Formula & Symmetry & Case & Method & Remark & Result & experimental value \\
\hline
NbWTi₂O₈ & Imm2 & ε = +2% along [010], all other strain components zero & DFT-PBE & - & density of states within about 0.4 eV of the Fermi energy 0.596 states/eV per atom; total energy per atom referenced to zero strain 5.521 meV/atom; axial stress under uniaxial loading (tensile positive) 8.087 GPa & - \\
LiInBiCl & P-6m2 & - & DFT-PBEsol & - & calculated E_gap 0.00 eV & - \\
HgSnSTe & R3m & - & MACE-MPA-0 (machine-learned potential) & - & ΔE_f -0.19 eV per atom & - \\
Cu2F3 & R-3c & on the lattice of Ag2F3 & DFT-PBEsol & - & density of states within about 0.2 eV of the Fermi energy 0.964 states/eV per atom; spin polarization near E_F -99.60 %; max. atomic spin moment m_s 0.414 μB & - \\
FeBNP & P-6m2 & - & SCAN & not the ground state & density of states within about 0.2 eV of the Fermi energy 0.447 states/eV per atom; average Fermi velocity 3.974 10⁵ m/s; spin polarization near E_F -49.79 %; max. atomic spin moment m_s 3.102 μB & - \\
Ge₅SiN₈ & I-4 & - & PET-OMAD-S+D3(BJ) (machine-learned potential) & - & ΔE_f -0.41 eV per atom & - \\
MgMo4Al & C2/m & +1.2% biaxial strain in the (001) plane & PBE+SOC & - & density of states within about 0.2 eV of the Fermi energy 0.778 states/eV per atom & - \\
GeSi₄ & R3m & +1% (10-10) biaxial strain & GFN1-xTB (tight binding) & - & hole conductivity effective mass (directional harmonic mean) 0.276 m0; total energy per atom referenced to zero strain 2.202 meV/atom; mean in-plane stress σ_∥ (positive = tensile) 1.552 GPa & - \\
zinc oxide & P4₂/mmc & - & DFT-PBEsol & - & crystal density 5.672 g/cc; mean nearest-neighbour (NN) spacing 2.004 Å; lattice constant a 2.982 Å; c 5.357 Å; average of the 4 shortest interatomic distances from the Zn site 2.004 Å & ZnO (P63mc): density = 5.61 g/cm³ (theoretical density) \\
Cd₂Zn₆S₇Se & P3m1 & +0.8% (0001) biaxial strain & DFT-PBEsol & doubtful & mean in-plane stress σ_∥ (positive = tensile) 1.030 GPa & - \\
GeSiO₄ & Pmn2₁ & +2.4% (001) biaxial strain & HSE06@PBE & - & calculated E_gap 4.40 eV & - \\
BaSrNiO₃ & Imm2 & - & CHGNet 0.3.0 (machine-learned potential) & - & Voigt–Reuss–Hill shear modulus 30.17 GPa; polycrystalline Young's modulus (Hill) 79.67 GPa; Voigt-Reuss-Hill Poisson ratio ν_VRH 0.321; v_L (polycrystal) 4.521 km s⁻¹; S-wave velocity of the polycrystalline material 2.323 km s⁻¹; Debye characteristic temperature from elastic data 304.7 K & - \\